Calculated properties

1. amorphous SiO2–HfO2 dielectric stack incorporating a layer of Ba–B–O with cation fractions of 75% Ba and 25% B: r2SCAN (remark: a learned potential made the glass) thickness added by the inserted layer 2.84 Å, relative energy per cation (crystalline oxide = 0) -1.31 eV
2. amorphous SiO2–HfO2 dielectric stack incorporating a layer of Dy–In–O with cation fractions of 75% Dy and 25% In: r2SCAN (remark: a learned potential made the glass) thickness added by the inserted layer 2.51 Å, relative energy per cation (crystalline oxide = 0) 0.092 eV
3. amorphous SiO2–HfO2 dielectric stack incorporating a layer of Ge–Ti–O with cation fractions of 50% Ge and 50% Ti: r2SCAN (remark: a learned potential made the glass) thickness added by the inserted layer 2.60 Å, relative energy per cation (crystalline oxide = 0) 0.274 eV
4. amorphous SiO2–HfO2 dielectric stack incorporating a layer of Ga–Tl–O with cation fractions of 75% Ga and 25% Tl: r2SCAN (remark: a learned potential made the glass) thickness added by the inserted layer 2.25 Å, relative energy per cation (crystalline oxide = 0) -0.034 eV